{"formula": "amorphous In-Ga-Zn oxide (In:Ga:Zn = 10:1:1)", "case": "O atom (bonded to 3 In and 1 Ga; to 2 In and 1 Ga without the defect; 1.96 Å from the defect) at interstitial H (charge -1; as a hydroxyl; nearest metals In at 2.4 Å, In at 2.5 Å, In at 2.5 Å, In at 2.6 Å and In at 3.1 Å)", "xc": "HSE06 on r2SCAN geometries", "remark": "such values missed their lab check; a learned potential made the glass; it may ionize in a larger cell; metals trap two of the electrons, and in HSE06 such forms are almost never as stable as charge +1; includes a lasting rearrangement of the glass", "¹⁷O C_Q [MHz]": -1.79}